Calculated properties

| Formula | Symmetry | System | Method | Remark | Result |
|---|---|---|---|---|---|
| intermetallic Pd<sub>3</sub>Ni<sub>7</sub> | C2/m, No. 12 | - | r2SCAN | - | volume 12.0 Å³/atom |
| lithium magnesium zinc oxide (Li<sub>9</sub>Mg<sub>2</sub>ZnO<sub>3</sub>) | P-3m1, No. 164 | - | r2SCAN | - | formation energy -0.83 eV/atom |
| tetragonal CHN | - | - | vdW-DF-cx | without LO-TO splitting | highest zone-center phonon frequency 2884 cm-1 |
| ordered Sn<sub>0.25</sub>Ge<sub>0.75</sub>Te | Pmmm, No. 47 | - | PET-OMAD-S (machine-learned potential) | - | lowest optical phonon at the zone centre (negative if imaginary) -67.86 cm⁻¹ |
| HfTi2SnS8 | P3m1 | - | r2SCAN+D3(BJ) | - | hole mass (harmonic mean over directions) 1.023 m_e |
| indium tin telluride (In<sub>2</sub>SnTe) | I-42d, No. 122 | - | SevenNet-l3i5 (machine-learned potential) | - | bulk modulus 31 GPa |
| SiSe<sub>3</sub> | P2<sub>1</sub>/m, No. 11 | - | r2SCAN+rVV10 | - | mean distance from the Si site to its 6 nearest neighbours 2.560 Å |
| intermetallic W<sub>2</sub>Co<sub>3</sub>Al<sub>3</sub> | P4mm, No. 99 | - | EAM (force field) | doubtful: it relaxed to a cell whose proportions differ from the given one's by over 8% | elastic constant C44 65.62 GPa; Poisson's ratio (Hill average) 0.346; longitudinal speed of sound in a polycrystal 4.785 km/s; transverse speed of sound in a polycrystal 2.320 km/s; elastic Debye temperature 316.9 K |
| CeNF | R-3m, No. 166 | - | r2SCAN | - | volume 14.4 Å³/atom |
| magnesium zinc mercury sulfide (MgZnHg<sub>4</sub>S<sub>6</sub>) | Cm, No. 8 | - | WC | doubtful: it includes the strain energy of another functional's geometry | formation energy -0.67 eV/atom |
| lithium gold aluminum selenide (LiAuAl<sub>2</sub>Se<sub>4</sub>) | I-42m, No. 121 | - | HSE06 | doubtful | hole mass (harmonic mean over directions) 0.819 m_e |
| C<sub>6</sub>H<sub>8</sub>N<sub>8</sub>O<sub>8</sub> | C2/m, No. 12 | - | DD-PBE0 | - | calculated smallest direct gap 3.058 eV |
| intermetallic FeCo<sub>3</sub>Pd | Imm2, No. 44 | - | r2SCAN | doubtful: it includes the strain energy of another functional's geometry | formation energy 0.02 eV/atom |
| intermetallic FeGa<sub>5</sub> | I4/mcm, No. 140 | - | PBEsol | - | bulk modulus 91 GPa |
| SrAlB<sub>2</sub>O<sub>6</sub> | R-3, No. 148 | - | PBEsol | - | volume 10.8 Å³/atom |
| crystalline borazine (BNH<sub>2</sub>) | - | 2 GPa | r2SCAN+D4 | - | mean electron effective mass 1.35 m_e |